Simulation summary

[MACE-MPA-0 (machine-learned potential)] Ce2BiO2 in I4/mmm, (101) face, 3.8 Å film: surface energy = 0.6 J/m2